Calculations on YAuZn2Ga [I-4m2, #119] with rMS-RPBEl yield a mean atomic volume of 18.7 A^3/atom. Calculations on BeAl2TeSe3 [P1, #1] with r2SCAN+rVV10 yield an energy of mixing ΔE_mix (reference states: BeAl2Te4 and BeAl2Se4, both in space group I-4) of 17.95 meV per atom. Calculations on MnNiSi4 [P4/mmm, #123] with DFT-PBEsol yield a bulk modulus of 173 GPa. Calculations on Nb2PtAl3 [Cmmm, #65] (+2% biaxial strain in (001), no Poisson relaxation) with DFT-PBEsol (remark: without LO-TO splitting) yield a maximum zone-center phonon frequency (no LO-TO splitting) of 324 cm-1. Calculations on CoNiAl2 [P4/mmm, #123] with hybrid DFT (HSE06) yield a lowest Γ-point phonon frequency excluding acoustic modes (imaginary reported as negative) of 177.3 cm-1. Calculations on Hf2TiAl [Fm-3m, #225] with DFT-PBEsol yield a bulk modulus of 112 GPa. With DFT (r2SCAN), we obtain for BaSrCaFeO5 [Imm2] (at 4 GPa) (remark: doubtful; without LO-TO splitting) a maximum zone-center phonon frequency (no LO-TO splitting) of 592 cm-1. Calculations on VWP2 [Imm2] with DFT-PBEsol yield a mean atomic volume of 13.6 A^3/atom. With hybrid DFT (HSE06), we obtain for LaThN2I [P2_1/m, #11] an enthalpy of formation of -1.81 eV/atom. With DFT-PBEsol, we obtain for Cu2ZnZrSe4 [I-4, #82] a lowest Γ-point phonon frequency excluding acoustic modes (imaginary reported as negative) of 49.21 cm-1. Calculations on Ba2AlBiO6 [Fm-3m, #225] with vdW-DF2 (remark: without LO-TO splitting) yield a maximum zone-center phonon frequency (no LO-TO splitting) of 572 cm-1. With DFT-PBEsol, we obtain for Pb2CdSnS4 [R-3m, #166] an enthalpy of formation of -0.53 eV/atom. Calculations on PtPdCd [C2/m, #12] with DFT (r2SCAN) yield a crystallographic density D_x of 14.04 g cm⁻³, an average nearest-neighbour interatomic distance of 2.761 Å, an a of 8.639 Å, a lattice parameter b of 4.182 Å, a c-axis length of 5.574 Å and an angle between the a and c axes of the conventional cell of 103.6 deg. Calculations on NbW4Mo [C2/m, #12] (uniaxial strain ∥ [010]: +3%, transverse dimensions constant) with DFT-PBEsol yield a lowest Γ-point phonon frequency excluding acoustic modes (imaginary reported as negative) of 148.8 cm-1. Calculations on AlGa3TiO8 [Cm] with r2SCAN+D3(BJ) yield a mean atomic volume of 10.8 A^3/atom. With HSE12s, we obtain for wolframite-type ScTaO4 [P2/c, #13] a calculated E_g (direct) of 6.202 eV. With B3LYP+SOC, we obtain for stannite-type Cu2CdSiTe4 a calculated E_g (direct) of 1.139 eV. Calculations on Li4CuNCl2 [Immm, #71] with AM05 yield a lowest Γ-point phonon frequency excluding acoustic modes (imaginary reported as negative) of 106.7 cm-1. Calculations on MnRhPtGa [F-43m, #216] with DFT-PBEsol yield a mean atomic volume of 13.9 A^3/atom. Calculations on InAl3N4 [Amm2] (-1.5% biaxial strain in the (001) plane) with HSE12 yield a calculated E_g (direct) of 3.586 eV. Calculations on Zr2Cr3Ir [R-3m, #166] (with the lattice vectors of Zr2V3Ir) with DFT-PBEsol (remark: without LO-TO splitting) yield a maximum zone-center phonon frequency (no LO-TO splitting) of 288 cm-1. With HSE12s, we obtain for Ca4AsSbO [I4mm, #107] (+1.6% biaxial strain in (100), no Poisson relaxation) a calculated E_g (direct) of 2.009 eV. With DFT (r2SCAN), we obtain for Ga2PN [P4/mmm] (-1.2% biaxial strain in the (001) plane) a strain component in the direction normal to (001) of 0.758 %. Calculations on In6NP4As [R3, #146] ((0001) plane strained biaxially by -1%) with hybrid DFT (HSE06) yield a calculated E_g (direct) of 0.509 eV.